| Compound | Symmetry | System | Method | Remark | Principal ²⁷Al hyperfine coupling of smallest magnitude [MHz] | Intermediate-magnitude principal component of A(²⁷Al) [MHz] | Largest-magnitude principal value of the ²⁷Al hyperfine tensor [MHz] |
|---|---|---|---|---|---|---|---|
| alpha-Al2O3 | R-3c | F on O's site next to interstitial H, charge -1, spin 1/2, about C1 symmetry, nucleus: Al with 1 H at 1.58 Å and 5 O at 1.88 to 2.15 Å, 3.6 Å from the atom with the most spin | HSE06 | this charge is never the stable one; the isotropic part lacks core polarization | 279 | 280 | 308 |